Computed values

[vdW-DF2] IrInO4 [P2/c], neutral In-on-Ir antisite, 24-atom cell: density of states within about 0.4 eV of the Fermi energy = 0.589 states/eV per atom
[r²SCAN] γ-Nb4N3 [I4/mmm], Mg substituting for Nb (5-fold site), 5% Mg: density of states within about 0.4 eV of the Fermi energy = 0.386 states/eV per atom
[DFT-LDA] CaPd4Bi2 [P42/mnm], Sr substituting for Ca, 1 in 4: density of states within about 0.4 eV of the Fermi energy = 0.545 states/eV per atom
[GGA-PBEsol] vanadium selenide (V9Se8) [P1], Cl atom occupying a Se lattice site (site 2 of 8), on 1 of 16 sublattice sites: density of states within about 0.4 eV of the Fermi energy = 0.630 states/eV per atom
[HSEsol] Y4InSe2S [I4/mmm]: density of states within about 0.4 eV of the Fermi energy = 0.234 states/eV per atom, Hill shear modulus = 47.52 GPa, Young's modulus (Voigt–Reuss–Hill average) = 118.8 GPa, C11 = 193.0 GPa, C12 = 22.09 GPa, C13 = 20.38 GPa
[GGA-PBEsol] theta-TaN, P atom occupying a N lattice site, on 1 of 18 sublattice sites: density of states within about 0.4 eV of the Fermi energy = 0.067 states/eV per atom
[HSE] Ag2CuAl2 intermetallic [Imm2], neutral Cu-on-Ag antisite (next to 6 Ag, 2 Al and 4 Cu), 35 atoms per supercell: density of states within about 0.4 eV of the Fermi energy = 0.266 states/eV per atom
[GGA-PBEsol] lanthanum indium chloride (La4InCl5) [C2/m]: density of states within about 0.4 eV of the Fermi energy = 0.546 states/eV per atom
[HSE] BaNbP2O8 [C2/m], S substituting for O (site 2 of 3), 1 in 24 (remark: doubtful: the average over energy may be far from the value at the Fermi level itself, and can even change the other way): density of states within about 0.4 eV of the Fermi energy = 0.174 states/eV per atom
[r2SCAN+SOC] A15 V3Pt [Pm-3n]: density of states within about 0.4 eV of the Fermi energy = 1.137 states/eV per atom
[AM05] hafnium zirconium titanium nitride (HfZrTi2N4) [P4mm], Pb atom occupying a Ti lattice site (site 2 of 2), on 1 of 8 sublattice sites: density of states within about 0.4 eV of the Fermi energy = 0.362 states/eV per atom
[r2SCAN+SOC] La8Sb5Te [I-4], Pb atom occupying a Sb lattice site (site 2 of 2), on 1 of 10 sublattice sites: density of states within about 0.4 eV of the Fermi energy = 0.915 states/eV per atom
[WC] MgLaAg [P-62m]: density of states within about 0.4 eV of the Fermi energy = 0.988 states/eV per atom
[HSE] niobium sulfide (NbS) [P3m1], F atom occupying a S lattice site, on 1 of 18 sublattice sites: density of states within about 0.4 eV of the Fermi energy = 0.495 states/eV per atom
[r²SCAN] Y3LuSc4In4O2 [Amm2]: density of states within about 0.4 eV of the Fermi energy = 0.491 states/eV per atom, formation energy referenced to the I4/mmm phases of Y2Sc2In2O and Lu2Sc2In2O = 1.137 meV per atom
[vdW-DF-C09] vanadium molybdenum niobium sulfide (VMo2NbS8) [Cm]: density of states within about 0.4 eV of the Fermi energy = 0.553 states/eV per atom
[r²SCAN] strontium rhodium platinum silicide (Sr2RhPt3Si4) [P-4m2], La atom occupying a Sr lattice site, on 1 of 8 sublattice sites: density of states within about 0.4 eV of the Fermi energy = 0.455 states/eV per atom
[TM] ZrPtSe2Te2 [P3m1], As atom occupying a Se lattice site (next to 3 Zr), on 1 of 8 sublattice sites: density of states within about 0.4 eV of the Fermi energy = 0.214 states/eV per atom
[BEEF-vdW] NbRhNi4 intermetallic [F-43m], Pd atom occupying a Rh lattice site, on 1 of 4 sublattice sites: density of states within about 0.4 eV of the Fermi energy = 1.195 states/eV per atom
[BEEF-vdW] NbNi2Al5 intermetallic [C2/m], Fe atom occupying a Ni lattice site, on 1 of 8 sublattice sites: density of states within about 0.4 eV of the Fermi energy = 0.332 states/eV per atom
[HSE] titanium vanadium germanide (Ti2VGe2) [P4/mbm], neutral Ge-on-vanadium antisite, 30 atoms per supercell: density of states within about 0.4 eV of the Fermi energy = 0.400 states/eV per atom
[HSE] B3N2As [P3m1], Ge substituting for As (site 2 of 2), 1 in 8: density of states within about 0.4 eV of the Fermi energy = 0.063 states/eV per atom
[r²SCAN] Sr2Pd4P3Sb [P-4m2], neutral Sb self-interstitial, 30 atoms per supercell: density of states within about 0.4 eV of the Fermi energy = 0.342 states/eV per atom
[r2SCAN-L] mitrofanovite Pt3Te4, B atom occupying a Te lattice site (site 2 of 2), on 1 of 16 sublattice sites: density of states within about 0.4 eV of the Fermi energy = 0.372 states/eV per atom
[BEEF-vdW] TiMo3C2N2 [P3m1]: density of states within about 0.4 eV of the Fermi energy = 0.381 states/eV per atom, spin polarization near the Fermi level = -3.55 %, maximum spin magnetic moment on a single atom = 0.502 Bohr magnetons
[GGA-PBEsol] MgNi2AsO6 [R3], Si atom occupying an As lattice site, on 1 of 4 sublattice sites: density of states within about 0.4 eV of the Fermi energy = 0.288 states/eV per atom, spin polarization near the Fermi level = 47.89 %, net μ_spin per cell = 10.99 Bohr magnetons, maximum spin magnetic moment on a single atom = 1.278 Bohr magnetons
[HSEsol] B19 VPt: density of states within about 0.4 eV of the Fermi energy = 0.736 states/eV per atom
[GGA-PBEsol] Sc2IrPd3Si4 [C222], Ag substituting for Pd (4-fold site), 1 in 9: density of states within about 0.4 eV of the Fermi energy = 0.441 states/eV per atom
[r2SCAN+D3(BJ)] Cu7Al [Fm-3m]: density of states within about 0.4 eV of the Fermi energy = 0.277 states/eV per atom
[WC] Sr2OsRhO6 [R-3]: density of states within about 0.4 eV of the Fermi energy = 0.383 states/eV per atom, spin polarization near the Fermi level = 25.11 %, maximum spin magnetic moment on a single atom = 1.506 Bohr magnetons
[vdW-DF] LaAg4Zn8 intermetallic [C2/m]: density of states within about 0.4 eV of the Fermi energy = 0.459 states/eV per atom
[optB88-vdW] Ti5Sn2 [C2/m]: density of states within about 0.4 eV of the Fermi energy = 1.206 states/eV per atom